Computed values

| Formula | System | Functional | Remark | Result |
|---|---|---|---|---|
| adsorbate-free GaN(10-10) | etch step CHF3(g) → CF2 (near the surface, with no covalent bond to it) + F (on 1 Ga) + H (on 1 N) (CHF3 breaking its C-F bond), lateral cell size: 0.99 nm² | r²SCAN+rVV10 | charges from the smooth valence density | net charge of the gas-derived atoms at the transition state from Bader analysis -0.16 e; net Bader charge on the atoms originating from the gas, with the products adsorbed -0.24 e |
| amorphous SiO2 surface at a coverage of 4.1 OH per nm² | N atom (in a molecule with no bond to the surface; bonded to H and 2 C) of intact adsorbed imidazole, 0.69 nm⁻² coverage | r²SCAN on r²SCAN+rVV10 geometries | one small patch, and a learned potential made the glass; the surface is metastable, as it has a lower form | ground-state Bader charge of N -1.31 e; Bader charge of N with the core hole (hole charge included) -1.24 e; increase in the adsorbate's Bader electron population with the core hole (an overestimate of the charge transfer) 0.08 |